| compound | symmetry | theory | result |
|---|---|---|---|
| orthorhombic AlO | Pnnm | DFT (r2SCAN) | compression modulus 75 GPa |
| hexagonal Gd₂NiP₂ | P6₃/mmc | DFT (r2SCAN) | heat of formation -1.47 eV/atom |